amorphous Si3N4 film surface with NH2 and NH site densities of 4.3 and 4.3 nm⁻², respectively, Mo(CO)6 adsorbed on a full inhibitor layer of trichloro(propyl)silane (bound by Si(nPr)Cl3 + H* → SiC3H7Cl2* + HCl; 2.6 per nm²), supercell area 1.16 nm², p_gas = 10 Pa
functional: transition-state theory on r²SCAN+rVV10
remark: not checked against measurements; one patch of a glass that a learned potential made; the slab has a lower form; with estimated vibrations
log10 of the equilibrium fractional coverage by the intact molecule, ignoring reactions (250 °C): -7.6

amorphous Al2O3 with 7.2 OH/nm², MoO2Cl2 adsorbed on a full inhibitor layer of butylphosphonic acid (bound by BuPO3H2 + OH* → PC4H10O3* + H2O; 5.4 per nm²), less one molecule per cell,, supercell area 1.11 nm², p_gas = 10 Pa
functional: transition-state theory on HSE06-D3(BJ)//r²SCAN+rVV10
remark: not checked against measurements; one patch of a glass that a learned potential made; the reference layer relaxed to a lower form; the slab has a lower form; with estimated vibrations
log10 of the equilibrium fractional coverage by the intact molecule, ignoring reactions (400 °C): -5.8

pristine Ru(0001), bis(cyclopentadienyl)ruthenium adsorbed on a full inhibitor layer of pyridine (bound by pyridine → pyridine*; 2.5 per nm²), less one molecule per cell,, supercell area 1.57 nm², p_gas = 10 Pa
functional: transition-state theory on optB88-vdW//r²SCAN+rVV10
remark: not checked against measurements; with estimated vibrations
log10 of the equilibrium fractional coverage by the intact molecule, ignoring reactions (250 °C): -5.5

pristine Mo(110), pentakis(dimethylamido)tantalum adsorbed, supercell area 1.12 nm², p_gas = 10 Pa
functional: transition-state theory on rev-vdW-DF2//r²SCAN+rVV10
remark: this method missed its lab check on desorption; the adsorbed molecule has a nearly broken bond
log10 of the equilibrium fractional coverage by the intact molecule, ignoring reactions (250 °C): 0.0

pristine Cu(111), (cyclopentadienyl)tris(dimethylamido)hafnium adsorbed on a full inhibitor layer of trichloro(propyl)silane (bound by Si(nPr)Cl3 → SiC3H7Cl2* + Cl*; 2.0 per nm²), less one molecule per cell,, supercell area 1.48 nm², p_gas = 10 Pa
functional: transition-state theory on r²SCAN+rVV10
remark: not checked against measurements; the inhibitors move aside, over an unknown barrier; with estimated vibrations
log10 of the equilibrium fractional coverage by the intact molecule, ignoring reactions (250 °C): -1.5

pristine W(110), bis(ethylcyclopentadienyl)ruthenium adsorbed on a full inhibitor layer of pyridine (bound by pyridine → C5H4N* + ½ H2; 4.7 per nm²), less one molecule per cell,, supercell area 1.48 nm², p_gas = 10 Pa
functional: transition-state theory on rev-vdW-DF2//r²SCAN+rVV10
remark: not checked against measurements; with estimated vibrations
log10 of the equilibrium fractional coverage by the intact molecule, ignoring reactions (250 °C): -4.7

amorphous SiO2 with 4.1 OH/nm², bis(ethylcyclopentadienyl)ruthenium adsorbed on a full inhibitor layer of acetic acid (bound by AcOH + OH* → C2H3O2* + H2O; 3.4 per nm²), less one molecule per cell,, supercell area 1.45 nm², p_gas = 10 Pa
functional: transition-state theory on HSE06-D3(BJ)//r²SCAN+rVV10
remark: not checked against measurements; one patch of a glass that a learned potential made; the slab has a lower form; with estimated vibrations
log10 of the equilibrium fractional coverage by the intact molecule, ignoring reactions (250 °C): -7.1

TiN (100), bare, MoO2Cl2 adsorbed on a full inhibitor layer of benzotriazole (bound by benzotriazole → C6H4N3* + ½ H2; 5.0 per nm²), supercell area 1.78 nm², p_gas = 10 Pa
functional: transition-state theory on optB88-vdW//r²SCAN+rVV10
remark: not checked against measurements; its electronic state is in doubt; with estimated vibrations
log10 of the equilibrium fractional coverage by the intact molecule, ignoring reactions (400 °C): -9.2

amorphous HfO2 with 6.7 OH/nm², HfCl4 adsorbed on a full inhibitor layer of iodoethane (bound by EtI → C2H5* + I*; 1.7 per nm²), less one molecule per cell,, supercell area 1.19 nm², p_gas = 10 Pa
functional: transition-state theory on rev-vdW-DF2//r²SCAN+rVV10
remark: not checked against measurements; one patch of a glass that a learned potential made; with estimated vibrations
log10 of the equilibrium fractional coverage by the intact molecule, ignoring reactions (250 °C): 0.0